Calculated properties

Within DD-r2SCAN, La on the Hf site complexed with N on the O site (La_{Hf}–N_{O}) in HZO (space group Pc, #7) (ordered phase of the alloy, minimum-energy defect configuration at each q) (remark: not checked against measurements) is found to have a relaxation volume (charge 0) of 14.5 Å³, a slope of the formation energy with tensile biaxial strain in the (001) plane (charge 0) of -196 meV/% and a slope of the formation energy with tensile strain under uniaxial stress along [100] (charge 0) of -97 meV/%.
Within r2SCAN meta-GGA, Ti diffusion along the Σ3 (112)[1-10] symmetric tilt grain boundary in fcc Cu (remark: this method missed its lab check) is found to have a segregation energy from its most stable site in bulk Cu (negative if bound) of -0.19 eV.
Within HSE06 (relaxed in HSE06), O-site F in amorphous In-Ga mixed oxide ([In]:[Ga] = 1:2) (O site originally coordinated by two Ga at 1.94 and 1.97 Å and one In at 2.19 Å) (remark: a learned potential made the glass; not checked against measurements; one site in one model) is found to have a Fermi level, counted upwards from the conduction band minimum, at which the ion takes two electrons and parts into a neutral O vacancy and a distant ion (charge +1) of 0.86 eV.
Within HSE06 + a hydrogenic model with r2SCAN's band mass, Ca on the Al site (Ca_{Al}) in AlAs4In3 (space group P-43m, #215) (atomically ordered alloy) (remark: spin-orbit coupling matters here, and is left out; not converged with the cell's size; not checked against measurements) is found to have a transition level above valence band (0/-1) of 0.04 eV and a transition level below conduction band (0/-1) of 0.99 eV.
Within rev-vdW-DF2, C2H2/Ni2Al3(10-11) (Al-terminated) is found to have a shortest bond from adsorbate C to surface Al of 1.99 Å, a C-H bond length within the adsorbate of 1.10 Å and a C-C bond length within the adsorbate of 1.50 Å.
La on In's site in InAl3P4 (space group P-43m) (an ordered alloy) was studied in HSE06 hybrid DFT (remark: a charge may not be stable), where its highest stable charge equals 1 e and its lowest stable charge equals 0.00 e.
Within rev-vdW-DF2, the elementary step BH3* + Cl* ⟶ BH2* + HCl* on Cl-precovered Ru(0001) at 5.9 Cl per nm² (A = 1.02 nm²) is found to have a B-H distance in the transition state (breaking bond) of 1.63 Å, a H-Cl distance in the transition state (forming bond) of 2.00 Å, a magnitude of the transition state's imaginary frequency (rigid slab) of 353 cm-1, a net Bader charge on the adsorbate in the transition state of -0.28 e and a zero-point correction to the forward barrier of -0.11 eV.
Within DD-r2SCAN, Zn on Ga's site next to a vacancy of Ga in InGaZnO4 (space group P2/m) (with its cations ordered, net spin 2 μB at charge 0 and 1 μB at charge -1) (remark: one vibration describes it poorly; such values missed their lab check) is found to have a Huang Rhys factor (charge 0, from the geometry of charge -1) of 77, an effective phonon energy (charge 0, along the 0/-1 configuration coordinate) of 17 meV, a Huang Rhys factor (charge -1, from the geometry of charge 0) of 53 and an effective phonon energy (charge -1, along the 0/-1 configuration coordinate) of 32 meV.
Within DFT-LDA, wurtzite-structure ZnS with 16.7% of its cation sites occupied by Mg (zero pressure, one Zn40Mg8S48 SQS) (remark: not checked against measurements) is found to have a static permittivity perpendicular to c (at fixed strain) of 8.19, a static permittivity along c (at fixed strain) of 8.68, an optical permittivity perpendicular to c of 5.73 and an optical permittivity along c of 5.85.
Within PBEsol on HSE06 geometries, substitutional Al complexed with the C self-interstitial (Al_{C}–C_{i}) in carbon (space group Fd-3m, #227) (charge 0, spin 1/2, about C1 symmetry, nucleus: C with 3 C at 1.33 to 1.44 Å, part of the defect and with the most spin) is found to have an isotropic ¹³C hyperfine coupling a of 54.1 MHz, an axial ¹³C hyperfine coupling b (A∥ = a + 2b) of 73.8 MHz and a net spin on the atom (in its Voronoi cell) of 0.607 electrons.
Within r2SCAN meta-GGA, a Ru interstitial defect (Ru_{i}) in AlGa3P4 (space group P-43m, #215) (atomically ordered alloy) (remark: the spin is unsure; a lower state may be missing) is found to have a unpaired electrons (charge +2) of 0.0, a unpaired electrons (charge +1) of 1, a unpaired electrons (charge 0) of 2, a unpaired electrons (charge -1) of 1, a unpaired electrons (charge -2) of 0.0 and a local moment on the Ru atom (charge +1, in its PAW sphere) of 0.72 μB.
A Ga atom (in C2H6Ga; bonded to 2 C, and to 2 O of the surface) of the adsorbed product of the step O-H* + GaMe3 → O-GaMe2* + CH4 on (2×1)-reconstructed Ge(100) surface with one Ge–OH and one Ge–H per dimer, all Ge–OH on the same side of the row (at a coverage of 0.78/nm²) was studied in HSE06 ΔSCF on r2SCAN+rVV10 geometries (remark: its lab check passed, but had no case like this; its calibration, in a metal, may not carry over; the product may have lower forms), where its core-level Ga 2p3/2 binding energy (from the vacuum level of the adsorbate-free surface, calibrated to one measured line) equals 1121.58 eV.